Simulation summary

- PbO2 (Pnma), Ti(Pb), 1 in 8: HSE06 density of states within about 0.4 eV of the Fermi energy 0.022 states/eV per atom
- Ta2VMo3(1 1 0) slab (P4/mmm), 8.9 Å film: HSE06 theoretical band gap 0.00 eV
- FeBi2F8(0 1 0) slab (C2/m), 11.0 Å film: HSE06 average nearest-neighbor distance 2.123 Å, z_max − z_min of the slab's atomic positions 9.908 Å, closest atom–atom distance 1.978 Å
- La2Ni2Zn(1 0 0) slab (Immm), 8.6 Å film: HSE06 (remark: doubtful: it includes the strain energy of another functional's geometry) surface energy per unit area 1.02 J/m2
- Sc6CuAuAl4 (I4/mmm): LDA density of states within about 0.4 eV of the Fermi energy 0.744 states/eV per atom
- Au4In3Sb (Cm): PET-OMat-S (machine-learned potential) Debye temperature ΘD from the average sound velocity 143.7 K
- Zr3Fe2Cu2P4 (P-3m1), Ta(Zr) (next to 6 Cu and 6 P), 1 in 9: vdW-DF-cx density of states within about 0.4 eV of the Fermi energy 0.501 states/eV per atom
- Sr4Mg3Ag(1 1 0) slab (P4/mmm), 11.4 Å film: GGA-PBEsol surface energy per unit area 0.55 J/m2
- Ni2SnAs(0 0 1) slab (Pmmn), 6.5 Å film: MACE-MPA-0 (machine-learned potential) surface energy per unit area 0.81 J/m2
- Ti3InN2 (P63/mmc), neutral H(i), 48-atom cell: HSE06 density of states within about 0.4 eV of the Fermi energy 0.398 states/eV per atom
- Hf2ZrTiN2(0 1 0) slab (Amm2), 15.0 Å film: HSE06 (remark: doubtful: it includes the strain energy of another functional's geometry) surface energy per unit area 2.41 J/m2
- ZrAu2Al(1 1 0) slab (Fm-3m), 7.0 Å film: r2SCAN+SOC surface energy per unit area 1.39 J/m2
- Al6As5Sb (Pmm2), neutral Al(Sb), 72-atom cell: GGA-PBEsol (remark: doubtful: the moment doesn't fit the electron count, so bands are partly filled on this k-mesh) total spin magnetic moment of the cell 1 μB, largest single-site spin moment (m_max) 0.158 μB
- Mn2Fe4Co3Ni3 (Pm), Ge(Ni) (site 2 of 3), 1 in 12: GGA-PBEsol (remark: doubtful) density of states within about 0.4 eV of the Fermi energy 1.304 states/eV per atom, degree of spin polarisation around EF 12.90 %, total spin magnetic moment of the cell 53.02 μB, largest single-site spin moment (m_max) 2.378 μB
- Sn4BiTe5 (R-3m), neutral Va(Te) (site 1 of 3), 30-atom cell: mBEEF density of states within about 0.4 eV of the Fermi energy 0.284 states/eV per atom
- Au2Ag(0 0 1) slab (I4/mmm), 12.3 Å film: r2SCAN+SOC (remark: doubtful: the k-mesh, or the interpolation on it, may be too coarse) density of states within about 0.2 eV of the Fermi energy 0.284 states/eV per atom